Q: What does LDA give for Sn₂In₂Te₅ (space group P3m1, trigonal) (P3m1 order with 36% unlike pairs) (remark: doubtful: it includes the strain energy of another functional's geometry)?
A: The energy relative to the P-3m1 order with 29% unlike pairs is -3.057 meV/atom.

Q: What does rev-vdW-DF2 give for Pb₂Bi₂S₅ (space group P3m1, trigonal) (P3m1 order with 36% unlike pairs)?
A: The energy relative to the P-3m1 order with 29% unlike pairs is 21.89 meV/atom.

Q: What does LDA give for Ge₂Sb₂Se₅ (space group P3m1, trigonal) (remark: doubtful: it includes the strain energy of another functional's geometry)?
A: The energy relative to the P-3m1 order with 29% unlike pairs is 44.28 meV/atom.